Calculations on Al_La–Ge_La in hexagonal lanthana [P-3m1, no. 164] (charge -3, atom: O with 1 Al at 1.80 Å and 3 La at 2.51 to 2.62 Å, 1.8 Å from the defect) with HSE06 ΔSCF on r2SCAN geometries (remark: such values missed their lab check) yield a core-level O 1s binding-energy shift (relative to the same site in the perfect crystal) of 0.18 eV and a core-level O 1s binding-energy shift (relative to the mean over O's sites in the perfect crystal) of 0.31 eV.
Calculations on an O atom (bonded to 1 Ti at 1.92 Å and 2 Zr at 2.02 to 2.27 Å; 2.8 Å from the defect's centre; 2.1 Å into the monoclinic ZrO2(010) from the electrode's outer plane) at C on N's site (in the electrode's outer plane) in a stack of MIM structure with a monoclinic ZrO2(010) dielectric, TiN(001) electrodes and 5.5 × 10¹⁴ cm⁻² of excess O with LAK ΔSCF on r2SCAN geometries (remark: atoms' shifts narrowly missed their lab check; one small model of the interface; the shift's zero is unsure by a few tenths of an eV) yield a core-level O 1s binding-energy shift (relative to the mean line 3 to 5.5 Å from the metal in the monoclinic ZrO2(010) without the defect) of -0.59 eV.
With r2SCAN ΔSCF on HSE06+D3(BJ) geometries, we obtain for an O atom (bonded to 4 Hf at 2.13 to 2.35 Å; 2.1 Å from the defect's centre; 6.3 Å into the amorphous HfO2 from the interface) at an O vacancy (charge +2; 4.2 Å into the amorphous HfO2 from the interface) in a stack of monolayer WSe2 capped with amorphous HfO2 (remark: atoms' shifts narrowly missed their lab check; one small model of the interface; atoms move off their sites) a core-level O 1s binding-energy shift (relative to the mean line inside the amorphous HfO2 without the defect) of 0.53 eV.
With HSE06 ΔSCF, we obtain for an O atom (bonded to 2 Si at 1.60 to 1.66 Å with an angle of 136°; 3.4 Å from the defect's centre; 0.6 Å into the Si from the interface) at a Si dangling bond (backed by three Si, a model of the Pb1 centre) with As in place of the Si (charge 0; 0.5 Å into the Si from the interface) in a stack of SiO2/Si(001) (remark: atoms' shifts narrowly missed their lab check; one small model of the interface) a core-level O 1s binding-energy shift (relative to the same atom without the defect) of 0.06 eV.
Calculations on an O atom (neighbours Ga at 1.90 Å (which has 4 O), Ga at 1.90 Å (4 O), Ga at 2.04 Å (4 O); 2.67 Å from the defect) at an O vacancy with one H 3.1 Å away (charge -1; as H on metal; the missing O was bonded to 2 Ga and 1 Zn; the metals nearest to the vacant site are In at 1.8 Å, Zn at 2.1 Å, Ga at 2.7 Å, In at 3.0 Å and Ga at 3.1 Å) in amorphous In-Ga-Zn oxide (In:Ga:Zn = 1:1:2) with r2SCAN ΔSCF (remark: not checked against measurements; a learned potential made the glass; it may ionize in a larger cell; metals trap two of the electrons, and in HSE06 such forms are almost never as stable as charge +1; without the cell's charged background, about 0.2 eV higher per unit of positive charge) yield a core-level O 1s binding-energy shift (relative to its element's mean in the defect-free film) of 0.40 eV.
With r2SCAN ΔSCF, we obtain for an O atom (neighbours In at 2.10 Å (which has 5 O), In at 2.15 Å (5 O), In at 2.18 Å (4 O); 2.34 Å from the defect) at an O vacancy with one H 3.6 Å away (charge -1; as H on metal; the missing O was bonded to 2 In, 1 Ga and 1 Zn; the metals nearest to the vacant site are Zn at 1.8 Å, In at 1.8 Å, Zn at 2.5 Å, In at 2.7 Å and In at 3.5 Å) in amorphous oxide with a metal composition of In:Ga:Zn = 4:1:1 (remark: not checked against measurements; a learned potential made the glass; it may ionize in a larger cell; metals trap two of the electrons, and in HSE06 such forms are almost never as stable as charge +1; without the cell's charged background, about 0.2 eV higher per unit of positive charge) a core-level O 1s binding-energy shift (relative to its element's mean in the defect-free film) of -0.96 eV.
With PBEsol ΔSCF on HSE06 geometries, we obtain for an O atom (bonded to 1 Zn at 1.98 Å and 2 In at 2.01 to 2.03 Å; 3.0 Å from the defect's centre; 1.0 Å into the amorphous InGaZnO4 from the interface) at an O vacancy (charge 0; 2.2 Å into the amorphous InGaZnO4 from the interface) in a stack of amorphous SiO2 on an amorphous InGaZnO4 substrate (remark: atoms' shifts narrowly missed their lab check; one small model of the interface) a core-level O 1s binding-energy shift (relative to the same atom without the defect) of 0.04 eV, an initial-state part of the O 1s shift (relative to the same atom without the defect) of 0.11 eV and a final-state (screening) part of the O 1s shift (relative to the same atom without the defect) of -0.07 eV.
With LAK ΔSCF on r2SCAN geometries, we obtain for an O atom (of a hydroxyl; neighbours Zn at 2.03 Å (which has 4 O), Ga at 2.09 Å (5 O), Zn at 2.09 Å (4 O); H at 0.973 Å; 0.97 Å from the defect) at interstitial H (charge +1; as a hydroxyl; nearest metals Ga at 2.3 Å, Zn at 2.5 Å, Zn at 2.5 Å, Ga at 2.9 Å and Ga at 3.1 Å) in a-Ga-Zn-O (cation ratio Ga:Zn = 2:1) (remark: a learned potential made the glass; without the cell's charged background, about 0.2 eV higher per unit of positive charge) a core-level O 1s binding-energy shift (relative to its element's mean in the defect-free film) of 1.95 eV.
Calculations on an O atom (of a hydroxyl; neighbours In at 2.12 Å (which has 6 O), In at 2.12 Å (5 O), In at 2.64 Å (6 O); H at 0.972 Å; 0.97 Å from the defect) at two interstitial H from a split H2 (charge 0; as one H on metal and a hydroxyl; the metals nearest to either H are In at 1.8 Å, Ga at 2.3 Å, In at 2.7 Å, In at 2.7 Å and In at 2.8 Å) in a-In-Ga-O (cation ratio In:Ga = 1:1) with LAK ΔSCF on r2SCAN geometries (remark: a learned potential made the glass) yield a core-level O 1s binding-energy shift (relative to its element's mean in the defect-free film) of 1.38 eV.
Calculations on the O atom (of those within 4 Å) whose 1s level changes most at interstitial H (charge -1) in a-Ga-Zn-O (cation ratio Ga:Zn = 1:1) with r2SCAN ΔSCF (remark: not checked against measurements; a learned potential made the glass; without the cell's charged background, about 0.2 eV higher per unit of positive charge; some sites aren't minima in HSE06; some sites include a lasting rearrangement of the glass; most sites probably have a lower form) yield a core-level O 1s binding-energy shift (relative to its element's mean in the defect-free film, mean over the 6 sites where it's bonded to 1 Ga and 3 Zn) of -0.24 eV.
With r2SCAN ΔSCF, we obtain for an O atom (bonded to 2 W at 2.03 to 2.45 Å and 2 Hf at 2.12 to 2.35 Å; 2.4 Å from the defect's centre; 1.7 Å into the orthorhombic Hf0.5Zr0.5O2 from the electrode's outer plane that the polarization points away from) at interstitial H (0.9 Å outside the electrode's outer plane that the polarization points away from) in a stack of orthorhombic Hf0.5Zr0.5O2 sandwiched between W(001) electrodes with 6.0 additional O atoms/nm² (remark: atoms' shifts narrowly missed their lab check; one small model of the interface; the stack has a lower, rebuilt form; the shift's zero is unsure by a few tenths of an eV) a core-level O 1s binding-energy shift (relative to the mean line 3 to 5.5 Å from the metal in the orthorhombic Hf0.5Zr0.5O2 without the defect) of -0.68 eV.
With PBEsol ΔSCF on r2SCAN geometries, we obtain for Cl_O–H_i in cuprite copper(I) oxide (charge 0, atom: O with 4 Cu at 1.82 to 1.96 Å, 2.0 Å from the defect) (remark: such values missed their lab check) a core-level O 1s binding-energy shift (relative to the perfect crystal) of -0.45 eV.
With LAK ΔSCF on r2SCAN geometries, we obtain for an O atom (neighbours Zn at 1.94 Å (which has 4 O), Zn at 1.95 Å (5 O), Zn at 1.96 Å (4 O), Zn at 2.02 Å (4 O)) in amorphous oxide with a metal composition of In:Ga:Zn = 2:1:2 (defect-free, quenched sample 5) (remark: not checked against measurements; a learned potential made the glass) a core-level O 1s binding-energy shift (relative to its element's mean in the defect-free film) of 0.20 eV.
Calculations on La on Hf's site next to Sn on Hf's site in monoclinic HfO2 [P21/c] (charge -1, atom: O with 1 Sn at 1.97 Å, 1 Hf at 2.06 Å and 1 La at 2.26 Å, 2.0 Å from the defect) with HSE06 ΔSCF on r2SCAN geometries (remark: such values missed their lab check) yield a core-level O 1s binding-energy shift (relative to the same site in the perfect crystal) of -0.36 eV and a core-level O 1s binding-energy shift (relative to the mean over O's sites in the perfect crystal) of -0.62 eV.
Calculations on an O atom (neighbours Ga at 1.83 Å (which has 4 O), Zn at 1.91 Å (4 O), Ga at 1.91 Å (5 O)) in amorphous Ga-Zn oxide (Ga:Zn = 5:1) (defect-free, quenched sample 3) with LAK ΔSCF on r2SCAN geometries (remark: not checked against measurements; a learned potential made the glass) yield a core-level O 1s binding-energy shift (relative to its element's mean in the defect-free film) of -0.30 eV.
Calculations on an O atom (bonded to 4 Zr at 2.08 to 2.40 Å; 2.6 Å from the defect's centre; 6.0 Å into the amorphous ZrO2 from the interface) at an O vacancy (charge +2; 5.7 Å into the amorphous ZrO2 from the interface) in a stack of amorphous ZrO2 on an amorphous Al2O3 substrate with r2SCAN ΔSCF on HSE06 geometries (remark: atoms' shifts narrowly missed their lab check; one small model of the interface; includes a wider rearrangement of the stack) yield a core-level O 1s binding-energy shift (relative to the mean line inside the amorphous ZrO2 without the defect) of 0.29 eV.
Calculations on an O atom (neighbours Zn at 1.98 Å (which has 4 O), In at 2.09 Å (5 O), In at 2.15 Å (5 O), In at 2.43 Å (5 O); 2.58 Å from the defect) at interstitial H (charge -1; as H on metal; nearest metals Zn at 1.8 Å, In at 1.8 Å, In at 2.7 Å, Zn at 3.3 Å and Zn at 3.3 Å) in amorphous In-Ga-Zn oxide (In:Ga:Zn = 3:2:1) with r2SCAN ΔSCF (remark: not checked against measurements; a learned potential made the glass; usually not the lowest form at this charge; without the cell's charged background, about 0.2 eV higher per unit of positive charge) yield a core-level O 1s binding-energy shift (relative to its element's mean in the defect-free film) of -0.17 eV.
With HSE06 ΔSCF on r2SCAN geometries, we obtain for an O atom (of a hydroxyl; neighbours Zn at 2.00 Å (which has 3 O), Zn at 2.10 Å (4 O), Zn at 2.20 Å (5 O); H at 0.990 Å; 0.99 Å from the defect) at interstitial H (charge -1; as a hydroxyl; nearest metals Zn at 2.3 Å, Zn at 2.4 Å, Zn at 2.6 Å, Ga at 2.6 Å and Zn at 2.6 Å) in amorphous Ga-Zn oxide (Ga:Zn = 1:5) (remark: a learned potential made the glass; metals trap two of the electrons, and in HSE06 such forms are almost never as stable as charge +1; includes a lasting rearrangement of the glass; without the cell's charged background, about 0.2 eV higher per unit of positive charge) a core-level O 1s binding-energy shift (relative to its element's mean in the defect-free film) of 0.72 eV.
With PBEsol ΔSCF on r2SCAN+rVV10 geometries, we obtain for an O atom (bonded to H and C; donating an H bond to O) of intact adsorbed acetylacetone (enol) on hydroxylated (1-102) surface of α-Al2O3 with OH coverages of 4.1 nm⁻² (terminal) and 4.1 nm⁻² (bridging) (coverage 0.82 per nm²) (remark: not checked against measurements; at best metastable, as a reacted form is lower) a core-level O 1s binding-energy shift (relative to O bonded to H and C in gaseous Hacac) of -0.54 eV.
Calculations on Zn_Ga–V_O in monoclinic gallium(III) oxide (charge +1, on the O site with 3 Ga at 1.84 to 1.94 Å and the Ga site with 4 O at 1.84 to 1.87 Å, atom: O with 2 Ga at 1.82 to 1.90 Å and 1 Zn at 1.84 Å, 1.8 Å from the defect) with PBEsol ΔSCF on r2SCAN geometries (remark: such values missed their lab check) yield a core-level O 1s binding-energy shift (relative to the same site in the perfect crystal) of -0.07 eV and a core-level O 1s binding-energy shift (relative to the mean over O's sites in the perfect crystal) of 0.04 eV.
With HSE06 ΔSCF, we obtain for an O atom (bonded to 4 Hf at 2.08 to 2.29 Å; 2.5 Å from the defect's centre; 2.5 Å into the monoclinic HfO2 from the interface) at an O vacancy (charge 0; 3.4 Å into the monoclinic HfO2 from the interface) in a stack of monoclinic HfO2(001) on amorphous SiO2 (remark: atoms' shifts narrowly missed their lab check; one small model of the interface) a core-level O 1s binding-energy shift (relative to the mean line inside the monoclinic HfO2 without the defect) of 0.56 eV.
Calculations on an O atom (bonded to 3 Zn at 1.96 to 2.07 Å and 1 In at 2.15 Å; 2.7 Å from the defect's centre; 2.8 Å into the amorphous InGaZn4O7 from the interface) at an O vacancy (charge 0; 2.2 Å into the amorphous InGaZn4O7 from the interface) in a stack of amorphous Al2O3 on an amorphous InGaZn4O7 substrate with r2SCAN ΔSCF on HSE06 geometries (remark: atoms' shifts narrowly missed their lab check; one small model of the interface) yield a core-level O 1s binding-energy shift (relative to the same atom without the defect) of -0.06 eV.
With r2SCAN ΔSCF on HSE06 geometries, we obtain for an added O atom (bonded to 3 Ga at 1.92 to 1.95 Å; 1.4 Å into the GaN from the interface at the Ga face (0001) of GaN) at an N vacancy with added O (charge -1; 1.4 Å into the GaN from the interface at the Ga face (0001) of GaN) in a stack of SiO2/GaN (polar faces) (remark: atoms' shifts narrowly missed their lab check; one small model of the interface; includes this model's interface dipole) a core-level O 1s binding-energy shift (relative to the mean line inside the amorphous SiO2 without the defect) of -1.07 eV.
Calculations on a hydroxyl's O at an O vacancy holding two H (charge +2) in a-In-Zn-O (cation ratio In:Zn = 5:1) with r2SCAN ΔSCF (remark: a learned potential made the glass; without the cell's charged background, about 0.2 eV higher per unit of positive charge; some sites include a lasting rearrangement of the glass) yield a core-level O 1s binding-energy shift (relative to its element's mean in the defect-free film, mean over 7 sites) of 1.55 eV, a core-level O 1s binding-energy shift (relative to its element's mean in the defect-free film, lowest of 7 sites) of 1.23 eV and a core-level O 1s binding-energy shift (relative to its element's mean in the defect-free film, highest of 7 sites) of 1.85 eV.